Compound  Symmetry  Case  Theory  M_tot(host cell + one Zn atom) − M_tot(host cell) [Bohr magnetons]
rhombohedral ordered Hf0.5Zr0.5N  R-3m  interstitial Zn atom (Zn_i)  r2SCAN  0.00
Fe2Co3  I4/mmm  interstitial Zn  r2SCAN  0.10
orthorhombic BeSiN2  Pna21  interstitial Zn atom (Zn_i)  r2SCAN  0.00
orthorhombic Nb3SiC  Cmcm  interstitial Zn atom (Zn_i)  r2SCAN  0.00
tetragonal Nb3B2  P4/mbm  interstitial Zn atom (Zn_i)  r2SCAN  0.00
orthorhombic LaNi4Si  Cmmm  interstitial Zn atom (Zn_i)  r2SCAN  0.00
rhombohedral Hf2Al4C5  R-3m  interstitial Zn atom (Zn_i)  r2SCAN  0.00
tetragonal ordered Hf0.2Zr0.8N  I4/m  interstitial Zn atom (Zn_i)  r2SCAN  0.00